First-principles data

With r²SCAN ΔSCF on r²SCAN+rVV10 geometries, we obtain for a surface Co atom (bonded to H and 9 Co, and to N of the adsorbate; 0.2 Å above the adsorbate-free surface's top heavy atom) beside the adsorbed product of the step NMe2* → MeN=CH2* + H* (earlier: NMe2 is adsorbed alone) on pristine cobalt (0001) substrate (coverage 1.19 per nm²) (remark: its lab check passed, but had no case like this; its calibration, in a metal, may not carry over; the product may have lower forms; about the mean of a spin-split line) an EB(Co 2p3/2) (EF = 0, calibrated to one experimental line) of 778.43 eV.